DFT results

| Crystal | Symmetry | Theory | Result |
|---|---|---|---|
| Y₂TiIr₄Si₃ | No. 115 | DFT-r2SCAN | resistivity times mean free path along worst axis 44.8 ×10⁻¹⁶ Ω m² |
| Ag₂IBr | No. 122 | r2SCAN with spin–orbit coupling | r2SCAN gap with the coupling 1.52 eV |
| Rb₂TlNbS₄ | No. 82 | DFT-HSE06 | theoretical least direct gap 2.51 eV; theoretical band gap with spin-orbit coupling 2.22 eV; theoretical least direct gap with spin-orbit coupling 2.44 eV |
| In3O4F | Cc | DFT-r2SCAN | elastic constant (C46) 3.1 GPa |
| ScCuGa₂ | No. 63 | DFT-r2SCAN | volume 15.9 Å³ per atom |
| BaCaMg₂ | No. 123 | DFT-r2SCAN | unscreened plasma energy of free electrons 3.81 eV; least unscreened plasma energy over polarisations 3.48 eV; lowest plasmon 8.71 eV; plasmonic quality −ε1/ε2 at 633 nm 0.37; sunlight absorbed by an opaque piece 35 %; daylight through a 10 nm film 36 % |
| KNaSO₄ | No. 156 | DFT-r2SCAN | electrons per atom (filled shells, K 3p) 6.0; band centre from the valence band top (filled shells, K 3p) -10.90 eV; electrons per atom (filled shells, S 3p) 1.2; band centre from the valence band top (filled shells, S 3p) -5.78 eV; electrons per atom (filled shells, O 2p) 5.0; band centre from the valence band top (filled shells, O 2p) -2.48 eV |
| Ta3Se4 | P63/m | DFT-r2SCAN | interband ε2 (3 eV) 10; interband ε2 (5 eV) 11 |
| Ni₃GeSe₅ | No. 10 | DFT-r2SCAN | mean Bader basin volume (Ni) 11.6 Å³; mean Bader basin volume (Ge) 17.9 Å³; mean Bader basin volume (Se) 21.5 Å³ |
| CsLiFe2Br8 | C2/m | r2SCAN+U+rVV10 | mean Bader charge (Cs) 0.88 e; mean Bader charge (Li) 0.91 e; mean Bader charge (Fe) 1.43 e; mean Bader charge (Br) -0.58 e |
| La₁₂MgNi₅ | No. 71 | DFT-r2SCAN | energy of formation -0.20 eV per atom |
| Ti₄ZnGa₁₁ | No. 99 | DFT-r2SCAN | electrons per atom (filled shells, Ti 3d) 3.1; band centre from the Fermi level (filled shells, Ti 3d) -1.89 eV; electrons per atom (filled shells, Zn 3d) 9.9; band centre from the Fermi level (filled shells, Zn 3d) -7.70 eV; electrons per atom (filled shells, Ga 4s) 1.1; band centre from the Fermi level (filled shells, Ga 4s) -6.76 eV |
| Ag₃SnP₇ | No. 11 | GW (G₀W₀@r2SCAN) | theoretical band gap 0.98 eV |
| PtIrI₆Br | No. 149 | r2SCAN+rVV10 | mean electron mass 1.70 electron masses |
| BaMg₂H₆ | No. 123 | r2SCAN with spin–orbit coupling | r2SCAN gap with the coupling 3.13 eV |
| LaSbO4 | P21/c | DFT-r2SCAN | gap slope with pressure 38.8 meV/GPa; theoretical gap slope with log volume -5.62 eV; hydrostatic bulk modulus 145 GPa |